Relaxed structures from a DFT study of these cases:
- N on O's site with added H near the interface of amorphous Al2O3 on amorphous In3GaZn2O8
- N on O's site near the interface of amorphous Al2O3 on amorphous In3GaZn2O8

They can include metastable forms and reference structures, such as a clean host or a free molecule. Learned potentials proposed many of the starting structures, and made any amorphous part.

A periodic cell (Al52Ga10HIn30NO157Zn20, charge +3, net moment 1 μB), relaxed in HSE06:
271
Lattice="11 0 0 0 11 0 0 0 26.1985" pbc="T T T"
O 0.308 10.042 0.247
O 7.545 9.45 0.315
In 8.253 3.443 0.508
In 2.601 3.764 0.697
O 5.561 7.178 0.669
Zn 6.869 0.191 0.831
Zn 3.58 0.353 0.787
O 9.267 5.087 1.117
Ga 5.777 5.298 1.073
In 3.489 7.467 1.105
In 9.397 9.098 1.14
O 6.027 3.169 1.209
O 1.339 7.691 1.166
O 3.904 5.225 1.439
In 0.115 5.995 1.425
Zn 0.099 2.401 1.646
O 9.239 2.219 1.843
O 3.295 9.677 1.763
O 3.347 2.032 1.949
Zn 1.358 9.7 1.952
O 1.103 3.949 2.308
O 9.512 7.448 2.411
O 5.886 0.111 2.516
O 0.9 0.776 2.638
O 8.926 10.468 2.724
O 6.571 5.651 2.807
Zn 8.517 5.694 2.791
In 5.389 2.119 2.852
O 4.007 7.283 3.164
Zn 4.198 5.208 3.412
Ga 2.396 1.518 3.482
In 4.383 9.502 3.537
Ga 10.406 0.075 3.621
O 0.291 9.396 3.623
Zn 9.022 2.643 3.688
O 0.629 6.46 3.654
O 7.245 1.948 3.973
Ga 10.258 7.701 4.105
O 4.768 3.541 4.248
O 9.592 4.453 4.154
In 7.37 10.713 4.25
O 3.625 0.391 4.321
Zn 2.4 7.12 4.28
O 6.207 8.979 4.295
In 0.75 4.421 4.359
In 6.471 6.936 4.564
O 10.182 1.427 4.835
O 1.838 2.576 4.894
O 2.685 5.291 4.854
O 8.576 7.101 4.982
O 3.07 8.724 5.222
Zn 1.288 9.418 5.294
In 6.531 2.78 5.705
O 6.93 4.874 5.737
O 8.919 10.195 5.743
O 10.918 8.037 5.864
In 3.375 3.808 6.011
Zn 4.466 0.489 6.052
O 6.486 0.523 6.094
In 8.996 4.982 6.094
O 5.276 6.951 6.279
Zn 1.338 1.536 6.53
O 4.705 2.367 6.647
O 0.182 4.692 6.643
O 1.107 10.629 6.723
In 9.476 0.914 6.793
O 8.42 2.857 6.829
In 8.918 8.407 6.845
Zn 0.416 6.578 7.066
In 4.008 8.32 7.099
Zn 5.895 5.444 7.282
O 2.265 2.918 7.595
O 9.339 6.434 7.573
O 4.386 10.38 7.665
O 1.879 7.718 7.792
O 7.167 8.826 7.945
Ga 0.943 9.364 8.045
O 0.02 1.642 8.09
O 4.218 4.729 8.054
In 6.545 10.847 8.119
In 0.485 3.642 8.573
O 10.238 8.964 8.581
O 8.488 0.634 8.702
In 4.092 2.6 8.654
In 7.831 2.829 8.845
O 6.858 4.791 8.911
O 5.998 1.758 9.029
Zn 8.515 5.798 9.174
O 4.305 8.124 9.204
O 9.558 4.101 9.521
Zn 1.201 0.803 9.614
O 1.78 9.875 9.6
Zn 2.305 7.523 9.727
In 6.503 8.229 9.786
In 3.87 10.239 9.857
O 3.082 1.282 9.957
In 4.793 5.296 9.971
O 1.621 3.927 10.331
Ga 10.137 8.178 10.277
O 6.021 10.214 10.286
O 8.477 7.316 10.378
O 0.534 7.024 10.583
In 9.223 0.44 10.705
O 4.558 3.372 10.713
O 0.017 1.43 10.978
Zn 5.98 1.942 11.019
O 7.981 2.162 10.966
O 3.184 6.339 11.021
O 5.965 6.608 10.979
Ga 2.853 2.941 11.386
O 9.8 9.593 11.424
In 9.092 3.806 11.552
In 1.375 5.468 11.837
O 3.813 9.563 11.952
Zn 7.793 6.909 12.237
In 4.497 7.487 12.224
N 2.821 1.332 12.593
O 10.765 3.602 12.611
O 7.836 4.977 12.607
Zn 5.75 10.243 12.611
O 5.516 1.15 12.683
H 3.766 0.954 12.755
Ga 0.15 1.695 12.845
O 2.714 4.132 12.826
O 6.29 8.384 12.792
O 1.852 0.541 12.982
O 9.749 0.528 13.21
Ga 9.899 9.503 13.361
O 8.796 7.978 13.539
In 2.465 9.417 13.518
O 0.557 5.787 13.742
O 0.573 8.677 13.834
O 3.4 7.551 13.912
O 5.722 3.825 14.139
Ga 6.03 1.99 14.23
Al 7.548 4.295 14.243
Zn 3.877 4.326 14.282
O 7.812 2.457 14.423
Al 10.995 4.18 14.38
O 0.596 2.413 14.523
In 7.164 8.511 14.714
O 6.397 10.446 14.663
Al 0.59 7.155 14.823
O 9.327 4.545 14.899
O 9.501 9.989 15.17
In 9.104 1.033 15.278
O 7.223 5.738 15.365
O 2.957 9.472 15.56
O 4 5.731 15.798
Al 3.576 7.606 15.754
O 5.252 1.535 15.898
O 10.153 7.196 15.91
Al 8.931 5.896 15.976
O 1.873 6.884 15.989
O 5.552 7.667 15.967
O 3.014 3.41 16.127
O 0.725 4.343 16.13
Al 1.138 2.542 16.233
Al 6.104 0.011 16.292
Al 5.699 5.838 16.367
Al 2.319 5.153 16.477
Al 9.761 8.868 16.478
Al 1.894 10.348 16.593
O 10.286 2.115 16.724
O 8.045 8.41 16.74
O 7.735 0.409 16.848
O 1.905 1.057 16.805
Al 4.498 2.81 16.92
O 0.342 9.595 17.066
O 5.644 4.165 17.186
O 5.434 9.798 17.389
O 8.782 5.025 17.512
Al 6.476 8.223 17.532
Al 9.441 3.378 17.556
O 3.708 7.749 17.804
O 7.803 2.811 17.999
O 6.529 6.354 17.997
Al 7.105 4.464 18.168
O 2.326 5.269 18.272
O 2.607 10.242 18.262
Al 7.779 1.13 18.44
O 4.134 2.005 18.44
Al 4.089 9.34 18.415
Al 2.47 1.17 18.737
O 1.34 2.624 18.744
Al 0.781 9.577 18.826
Al 2.622 6.892 18.903
O 6.344 0.519 19.228
O 10.096 3.454 19.212
O 1.27 7.946 19.227
Al 1.143 4.347 19.28
O 6.696 8.499 19.293
O 9.268 0.845 19.381
O 10.104 9.075 19.352
O -0.001 5.684 19.511
O 0.779 0.23 19.557
Al 10.83 1.832 19.551
Al 7.139 6.777 19.737
O 7.423 4.755 19.91
Al 4.997 1.54 20.007
Al 9.359 5.008 20.007
O 8.872 6.78 19.998
Al 10.603 7.392 19.963
O 4.442 9.344 20.186
Al 9.4 10.339 20.323
O 3.275 0.906 20.421
Al 6.287 9.963 20.37
O 3.393 6.699 20.485
O 1.877 4.265 20.947
O 5.874 6.384 20.934
O 5.851 2.827 21
O 7.894 10.193 21.109
O 0.424 1.923 21.268
Al 4.754 7.751 21.302
O 5.473 0.37 21.439
Al 6.073 4.63 21.392
Al 0.907 0.209 21.527
Al 3.724 10.503 21.515
O 2.011 9.817 21.557
O 9.771 4.63 21.678
Al 2.925 5.509 21.698
O 0.057 7.421 21.674
O 10.357 10.43 21.77
O 6.081 8.796 21.987
Al 1.347 3.075 22.157
Al 6.455 1.669 22.35
O 4.325 4.58 22.279
Al 1.621 8.146 22.423
Al 0.034 5.746 22.579
O 3.544 8.195 22.585
O 8.116 2.284 22.732
Al 7.471 9.56 22.706
O 1.808 6.288 22.804
O 7.126 4.842 22.884
Al 8.761 4.085 23.037
O 2.736 2.416 23.07
O 3.906 10.877 23.335
O 0.98 0.446 23.437
O 0.581 4.035 23.363
O 8.904 8.879 23.497
Al 10.363 9.973 23.458
O 6.962 0.074 23.586
Al 4.116 3.396 23.583
O 5.547 2.368 23.739
O 9.752 5.864 23.821
Al 2.605 0.855 23.925
O 0.682 8.812 23.887
O 4.95 6.421 24.16
Al 4.095 7.897 24.227
Al 8.521 1.517 24.303
Al 6.499 5.747 24.294
Al 5.354 10.795 24.37
Al 9.191 7.366 24.463
O 9.789 0.299 24.585
O 9.298 3.332 24.649
O 5.35 9.086 24.83
O 7.501 7.104 24.882
Al 0.034 3.805 25.006
Al 0.476 0.573 25.384
O 3.999 3.37 25.362
O 2.772 8.054 25.362
O 2.29 0.585 25.589
Al 5.679 2.574 25.645
O 6.581 4.596 25.64
Al 0.971 8.392 25.65
O 7.444 1.758 25.708
O 10.219 7.758 25.833
O 5.162 0.742 25.866
O 0.388 2.282 25.887
Al 6.512 8.212 25.854
O 1.004 4.893 26.003

A periodic cell (Al52Ga10HIn30NO157Zn20, charge +2), relaxed in HSE06:
271
Lattice="11 0 0 0 11 0 0 0 26.1985" pbc="T T T"
O 0.275 10.067 0.228
O 7.525 9.477 0.258
In 8.212 3.515 0.416
O 5.505 7.197 0.58
In 2.583 3.781 0.682
Zn 6.879 0.225 0.797
Zn 3.54 0.379 0.772
O 9.267 5.152 0.98
Ga 5.738 5.33 1.03
O 5.994 3.198 1.142
In 3.454 7.493 1.089
O 1.307 7.738 1.131
In 9.373 9.103 1.083
O 3.877 5.242 1.429
In 0.107 6.03 1.387
Zn 0.056 2.432 1.624
O 9.185 2.264 1.721
O 3.264 9.7 1.736
O 3.303 2.051 1.947
Zn 1.332 9.726 1.95
O 1.07 3.977 2.272
O 5.85 0.145 2.45
O 9.503 7.485 2.383
O 0.884 0.824 2.597
O 8.891 10.503 2.614
O 6.577 5.698 2.708
Zn 8.518 5.713 2.682
In 5.365 2.146 2.784
O 3.964 7.309 3.128
Zn 4.178 5.211 3.426
Ga 10.355 0.114 3.529
Ga 2.364 1.549 3.516
In 4.33 9.491 3.532
Zn 8.915 2.733 3.553
O 0.628 6.521 3.586
O 0.282 9.463 3.64
O 7.196 1.974 3.94
O 9.508 4.521 3.998
Ga 10.275 7.753 4.085
O 6.207 8.976 4.146
O 4.771 3.536 4.198
In 7.316 10.739 4.157
O 3.534 0.347 4.322
In 0.71 4.464 4.298
Zn 2.371 7.13 4.266
In 6.537 6.963 4.491
O 10.09 1.521 4.639
O 2.71 5.294 4.823
O 1.824 2.592 4.96
O 8.63 7.192 4.988
O 3.008 8.718 5.219
Zn 1.266 9.537 5.356
In 6.371 2.905 5.598
O 6.961 5.002 5.582
O 8.885 10.243 5.635
O 10.948 8.122 5.877
O 6.367 0.507 5.98
In 9.039 5.03 6.017
Zn 4.36 0.5 6.067
In 3.164 3.892 6.2
O 5.301 7.012 6.17
O 0.186 4.859 6.285
In 9.275 1.096 6.53
Zn 1.281 1.637 6.645
O 4.566 2.396 6.601
O 8.195 2.971 6.744
In 9.007 8.453 6.812
O 1.268 10.694 6.862
Zn 0.457 6.593 7.03
In 3.973 8.243 7.051
Zn 5.978 5.534 7.17
O 10.701 2.035 7.631
O 9.431 6.45 7.603
O 4.4 10.262 7.661
O 4.235 4.825 7.875
O 1.879 7.773 7.886
O 7.29 8.795 7.919
In 6.566 10.788 7.945
O 2.251 2.82 7.957
Ga 1.017 9.49 8.19
O 8.465 0.615 8.463
In 4.235 2.689 8.671
O 10.303 9.108 8.745
In 7.821 2.878 8.818
O 6.889 4.926 8.814
O 6.084 1.751 8.883
O 4.562 7.863 9.113
In 0.427 3.018 9.233
Zn 8.667 5.721 9.2
O 9.454 3.968 9.771
In 4.794 5.591 9.772
Zn 2.172 7.518 9.82
In 6.71 8.165 9.784
O 1.963 9.715 9.796
In 4.08 9.935 9.829
O 3.982 1.062 10.184
O 6.192 10.178 10.167
In 9.309 0.281 10.306
O 8.558 7.257 10.435
Ga 10.152 8.197 10.39
O 4.542 3.683 10.511
O 0 1.396 10.595
O 1.524 4.07 10.604
O 0.517 7.074 10.794
Zn 6.065 1.269 10.855
O 7.984 1.857 10.911
Zn 1.44 0.186 10.992
O 3.177 6.426 11.056
O 6.058 6.604 11.074
N 3.042 1.378 11.212
Ga 3.014 3.295 11.435
O 9.868 9.662 11.484
In 8.972 3.425 11.784
In 1.402 5.604 12.042
O 3.877 9.475 11.979
H 3.48 1.028 12.063
Zn 7.834 6.755 12.298
In 4.564 7.425 12.322
O 5.497 1.097 12.71
O 10.602 3.243 12.932
O 8.016 4.866 12.865
O 6.287 8.38 12.94
Zn 5.596 10.198 12.929
O 1.508 0.158 12.965
O 2.786 4.22 12.974
Ga 0.308 1.508 13.314
O 9.829 0.436 13.512
O 8.838 7.91 13.521
In 2.415 9.392 13.534
Ga 9.936 9.471 13.451
O 0.447 5.626 13.899
O 3.327 7.472 13.922
O 0.542 8.543 13.92
Ga 6.025 1.941 14.231
O 5.751 3.78 14.264
Zn 3.929 4.305 14.436
O 7.822 2.369 14.486
Al 7.571 4.203 14.466
Al 10.95 4.041 14.609
O 0.871 2.464 14.776
In 7.28 8.52 14.768
O 6.393 10.416 14.784
Al 0.566 7.061 14.909
O 9.287 9.791 15.297
In 9.065 0.918 15.434
O 9.319 4.354 15.442
O 7.224 5.663 15.511
O 3.018 9.398 15.573
Al 3.578 7.564 15.766
O 5.252 1.521 15.944
O 4.005 5.714 15.878
O 1.88 6.816 16.035
O 10.211 7.127 16.04
O 5.573 7.637 15.993
O 3.02 3.429 16.253
Al 8.803 6.08 16.279
Al 6.069 0.006 16.388
O 0.654 4.296 16.441
Al 1.224 2.51 16.528
Al 5.678 5.812 16.464
Al 2.312 5.128 16.588
Al 9.798 8.777 16.615
Al 1.969 10.29 16.595
O 2.039 0.98 16.846
O 10.322 1.995 16.827
O 8.104 8.038 16.822
O 7.714 0.332 16.949
Al 4.509 2.784 16.981
O 0.388 9.582 17.028
Al 9.566 3.556 17.284
O 5.637 4.131 17.275
O 5.44 9.752 17.444
Al 6.456 8.157 17.562
O 8.785 5.162 17.794
O 3.709 7.699 17.836
O 7.914 2.866 17.871
O 6.448 6.329 18.082
Al 7.115 4.425 18.23
O 2.622 10.164 18.292
Al 7.798 1.222 18.449
O 2.34 5.263 18.356
O 4.141 1.959 18.478
Al 4.097 9.276 18.454
O 1.389 2.604 18.605
Al 2.493 1.107 18.743
Al 0.803 9.577 18.798
Al 2.602 6.888 18.95
O 10.209 3.515 19.074
O 6.363 0.576 19.235
Al 1.046 4.342 19.227
O 1.253 7.958 19.243
O 10.067 9.093 19.237
O 6.707 8.502 19.303
O 9.259 0.882 19.386
Al 10.816 1.843 19.397
O 0.78 0.242 19.47
O 10.988 5.75 19.486
Al 7.115 6.781 19.783
Al 9.343 5.036 19.877
Al 4.981 1.521 20.035
O 7.391 4.718 19.962
O 8.839 6.812 20.033
Al 10.567 7.42 19.956
O 4.451 9.324 20.205
Al 9.378 10.35 20.27
O 3.243 0.876 20.444
Al 6.283 9.969 20.366
O 3.383 6.721 20.523
O 1.821 4.267 20.901
O 5.822 2.812 21.008
O 5.854 6.379 20.961
O 0.415 1.942 21.145
O 7.891 10.204 21.092
Al 0.905 0.236 21.436
O 5.458 0.347 21.431
Al 6.054 4.615 21.387
Al 4.752 7.742 21.352
O 1.969 9.811 21.492
Al 3.694 10.452 21.527
O 9.758 4.638 21.583
Al 2.885 5.486 21.668
O 0.02 7.464 21.66
O 10.365 10.429 21.689
O 6.096 8.789 21.992
Al 1.288 3.077 22.105
Al 6.447 1.657 22.343
O 4.287 4.564 22.25
Al 1.596 8.166 22.39
Al -0.001 5.76 22.504
O 3.519 8.287 22.576
O 8.104 2.297 22.694
Al 7.474 9.581 22.696
O 1.778 6.305 22.756
O 7.109 4.842 22.865
O 2.682 2.433 23.037
Al 8.759 4.119 22.968
O 0.535 4.048 23.315
O 3.869 10.902 23.318
O 0.943 0.468 23.353
Al 10.388 10.031 23.399
Al 4.077 3.385 23.549
O 8.925 8.926 23.464
O 6.936 0.091 23.559
O 5.507 2.357 23.712
O 9.707 5.885 23.738
Al 2.553 0.869 23.882
O 0.687 8.856 23.856
O 4.944 6.482 24.026
Al 6.48 5.792 24.239
Al 4.072 7.939 24.21
Al 8.526 1.569 24.273
Al 5.324 10.831 24.346
Al 9.181 7.395 24.404
O 9.783 0.339 24.546
O 9.286 3.361 24.595
O 7.482 7.155 24.819
O 5.316 9.127 24.808
Al 0.022 3.835 24.974
O 3.966 3.385 25.327
O 2.748 8.058 25.336
Al 0.439 0.599 25.39
O 2.249 0.59 25.547
O 7.413 1.791 25.648
Al 5.64 2.574 25.609
O 6.548 4.659 25.594
Al 0.953 8.424 25.616
O 5.125 0.765 25.846
O 10.21 7.773 25.775
Al 6.486 8.245 25.809
O 0.374 2.314 25.857
O 1.006 4.919 25.962

A periodic cell (Al52Ga10HIn30NO157Zn20, charge +2), relaxed in HSE06:
271
Lattice="11 0 0 0 11 0 0 0 26.1985" pbc="T T T"
O 7.546 9.449 0.314
O 0.32 10.046 0.25
In 8.252 3.444 0.512
In 2.595 3.744 0.704
O 5.559 7.173 0.681
Zn 6.883 0.193 0.844
Zn 3.594 0.336 0.796
O 9.268 5.082 1.127
Ga 5.771 5.289 1.085
In 3.483 7.452 1.11
In 9.397 9.095 1.146
O 6.022 3.158 1.214
O 1.335 7.685 1.169
O 3.898 5.21 1.441
In 0.117 5.984 1.446
Zn 0.089 2.388 1.661
O 9.228 2.21 1.843
O 3.292 9.662 1.768
O 3.34 2.018 1.949
Zn 1.355 9.7 1.961
O 1.099 3.93 2.322
O 9.502 7.441 2.408
O 5.879 0.102 2.513
O 0.889 0.761 2.646
O 8.908 10.467 2.715
O 6.567 5.631 2.809
Zn 8.511 5.684 2.807
In 5.379 2.109 2.859
O 3.985 7.256 3.165
Zn 4.168 5.184 3.422
Ga 2.389 1.508 3.486
Ga 10.386 0.058 3.627
O 0.608 6.437 3.647
O 0.271 9.381 3.618
In 4.361 9.474 3.553
Zn 8.996 2.626 3.691
O 7.223 1.937 3.985
Ga 10.236 7.681 4.109
O 9.57 4.433 4.156
O 3.617 0.376 4.314
O 4.744 3.524 4.255
Zn 2.375 7.097 4.282
O 6.191 8.948 4.286
In 7.344 10.693 4.252
In 0.725 4.399 4.382
In 6.451 6.901 4.579
O 10.156 1.411 4.833
O 1.826 2.562 4.892
O 2.661 5.272 4.864
O 8.554 7.077 4.968
O 3.043 8.7 5.21
Zn 1.262 9.395 5.295
In 6.489 2.761 5.721
O 6.907 4.857 5.75
O 8.901 10.164 5.722
O 10.899 8.007 5.858
In 3.348 3.808 6.05
Zn 4.43 0.472 6.063
O 6.46 0.5 6.092
In 8.976 4.93 6.112
O 5.22 6.895 6.262
Zn 1.297 1.526 6.505
O 0.158 4.66 6.641
O 4.664 2.348 6.659
O 1.113 10.602 6.723
In 9.419 0.889 6.787
O 8.377 2.834 6.829
In 8.887 8.376 6.842
Zn 0.378 6.544 7.08
In 3.974 8.277 7.095
Zn 5.869 5.421 7.308
O 2.229 2.9 7.604
O 9.305 6.401 7.566
O 4.353 10.329 7.635
O 1.855 7.679 7.783
O 7.125 8.773 7.92
O 10.979 1.635 8.007
Ga 0.92 9.326 8.034
O 4.192 4.706 8.084
In 6.513 10.812 8.122
O 10.214 8.91 8.55
In 0.469 3.592 8.638
O 8.451 0.6 8.696
In 4.038 2.576 8.689
In 7.804 2.798 8.856
O 6.832 4.766 8.926
O 5.962 1.744 9.013
Zn 8.49 5.774 9.183
O 4.263 8.071 9.193
Zn 1.137 0.784 9.533
O 9.537 4.088 9.518
O 1.724 9.853 9.593
Zn 2.283 7.461 9.731
In 6.471 8.197 9.785
In 3.837 10.192 9.829
O 3.043 1.204 9.925
In 4.761 5.238 10.026
O 5.993 10.188 10.212
Ga 10.135 8.13 10.256
O 1.673 3.841 10.358
O 8.453 7.302 10.37
O 0.506 6.934 10.532
In 9.182 0.409 10.736
O 4.514 3.309 10.747
O 10.895 1.524 10.794
Zn 5.95 1.896 11.006
O 7.943 2.153 10.957
O 5.932 6.587 10.997
O 3.162 6.296 11.055
O 9.842 9.555 11.386
Ga 2.859 2.791 11.52
In 9.084 3.764 11.553
H 2.167 0.492 11.763
In 1.373 5.377 11.834
O 3.768 9.524 11.889
Zn 7.79 6.92 12.239
In 4.456 7.497 12.229
N 2.079 1.197 12.486
O 10.801 3.645 12.575
O 7.864 4.984 12.608
O 5.508 1.167 12.673
Ga 0.232 1.735 12.712
Zn 5.611 10.273 12.663
O 6.26 8.418 12.768
O 2.703 4.046 12.898
O 9.815 0.535 13.075
Ga 9.961 9.516 13.325
O 8.797 8.023 13.521
In 2.565 9.559 13.634
O 2.581 0.645 13.691
O 0.576 5.795 13.734
O 0.64 8.714 13.828
O 3.432 7.637 13.954
Ga 6.04 1.977 14.21
O 5.751 3.826 14.159
Al 7.56 4.301 14.242
Zn 3.9 4.276 14.315
O 7.844 2.459 14.386
Al 10.986 4.187 14.365
O 0.367 2.35 14.555
In 7.151 8.539 14.681
O 6.366 10.454 14.668
Al 0.641 7.182 14.794
O 9.335 4.564 14.902
O 9.568 10.066 15.12
In 9.242 1.124 15.208
O 7.242 5.756 15.365
O 3.007 9.435 15.705
O 4.024 5.748 15.807
Al 3.589 7.621 15.786
O 5.319 1.567 15.923
O 10.177 7.233 15.87
Al 8.954 5.93 15.964
O 1.887 6.876 15.998
O 5.583 7.687 15.987
O 3.052 3.418 16.125
O 0.765 4.327 16.085
Al 1.117 2.525 16.195
Al 6.158 0.039 16.298
Al 5.721 5.864 16.369
Al 9.787 8.919 16.416
Al 2.343 5.152 16.472
Al 1.911 10.384 16.614
O 8.077 8.462 16.709
O 7.8 0.445 16.819
O 10.32 2.124 16.823
O 1.912 1.092 16.851
Al 4.537 2.828 16.921
O 0.347 9.634 17.076
O 5.666 4.199 17.205
O 5.476 9.827 17.408
O 8.817 5.058 17.511
Al 6.52 8.256 17.526
Al 9.462 3.408 17.588
O 3.74 7.748 17.835
O 7.824 2.845 18.016
O 6.577 6.383 18.002
Al 7.133 4.5 18.171
O 2.327 5.278 18.275
O 2.616 10.271 18.296
Al 7.819 1.151 18.414
O 4.16 2.032 18.446
Al 4.101 9.361 18.394
Al 2.494 1.204 18.747
O 1.368 2.643 18.816
Al 0.79 9.599 18.834
Al 2.63 6.902 18.908
O 6.383 0.549 19.226
O 10.117 3.486 19.243
O 1.285 7.966 19.234
Al 1.157 4.365 19.305
O 6.738 8.525 19.294
O 9.282 0.872 19.4
O 10.124 9.095 19.384
O 0.019 5.708 19.537
O 0.78 0.24 19.592
Al 10.848 1.852 19.562
Al 7.162 6.804 19.741
O 7.445 4.78 19.921
Al 5.027 1.563 19.998
Al 9.379 5.033 20.031
O 8.891 6.802 20.028
Al 10.623 7.417 19.979
O 4.464 9.364 20.181
Al 9.419 10.367 20.335
O 3.303 0.933 20.427
Al 6.311 9.988 20.357
O 3.398 6.712 20.497
O 5.887 6.405 20.932
O 5.868 2.85 21.006
O 1.883 4.292 20.977
O 7.91 10.211 21.117
O 0.423 1.936 21.297
Al 4.763 7.775 21.293
O 5.499 0.39 21.435
Al 6.091 4.652 21.392
Al 0.913 0.222 21.54
Al 3.744 10.53 21.506
O 2.033 9.84 21.578
O 9.787 4.644 21.7
Al 2.939 5.531 21.72
O 0.079 7.434 21.692
O 10.364 10.442 21.793
O 6.091 8.812 21.991
Al 1.356 3.088 22.172
Al 6.465 1.69 22.347
O 4.341 4.596 22.29
Al 1.639 8.162 22.436
Al 0.052 5.758 22.598
O 3.559 8.197 22.592
O 8.127 2.293 22.741
Al 7.483 9.57 22.704
O 1.824 6.303 22.834
O 7.138 4.854 22.893
O 2.749 2.424 23.076
Al 8.773 4.091 23.05
O 3.927 10.89 23.332
O 0.595 4.045 23.385
O 0.992 0.458 23.458
O 8.908 8.881 23.503
Al 10.367 9.974 23.473
O 6.98 0.081 23.598
Al 4.128 3.405 23.587
O 5.559 2.378 23.744
O 9.765 5.873 23.837
Al 2.623 0.861 23.931
O 0.693 8.824 23.898
O 4.953 6.419 24.183
Al 4.1 7.895 24.234
Al 8.517 1.506 24.307
Al 6.503 5.746 24.306
Al 5.369 10.793 24.373
Al 9.191 7.371 24.472
O 9.795 0.3 24.597
O 9.305 3.336 24.661
O 5.353 9.086 24.837
O 7.503 7.103 24.894
Al 0.038 3.806 25.021
Al 0.493 0.575 25.386
O 4.001 3.367 25.366
O 2.776 8.054 25.369
O 2.309 0.589 25.596
O 7.447 1.757 25.714
Al 5.679 2.569 25.652
O 6.583 4.594 25.651
Al 0.974 8.396 25.659
O 10.218 7.772 25.836
O 5.169 0.739 25.867
O 0.402 2.283 25.9
Al 6.509 8.208 25.865
O 1.006 4.893 26.02
